PBEsol ΔSCF on HSE06 geometries run on bilayer of a-HfO2 on top of a-InGa3Zn2O8, Ga atom (bonded to 4 O at 1.82 to 1.95 Å; 2.5 Å from the defect's centre; 5.1 Å into the amorphous InGa3Zn2O8 from the interface) at an O vacancy (charge +2; 4.1 Å into the amorphous InGa3Zn2O8 from the interface) in a stack (remark: atoms' shifts narrowly missed their lab check; one small model of the interface; includes a wider rearrangement of the stack; atoms move off their sites) finished: Ga 2p core-level shift relative to the same atom in the defect-free structure = 0.64 eV, Ga 2p ΔBE, initial-state part (with defect minus without, same atom) = 0.72 eV, final-state relaxation contribution to the Ga 2p BE shift vs. the same atom with no defect = -0.08 eV